Simulation summary

compound & space group & theory & density [g/cm³] & mean distance to the nearest neighbour [Å] & lattice constant a [Å] & lattice constant c [Å] & mean distance from the P site to its first shell of neighbours [Å] \\
\hline
Ga$_{4}$B$_{3}$P$_{7}$ & R3m & r2SCAN & 3.799 & 2.113 & 3.581 & 62.35 & 2.181 \\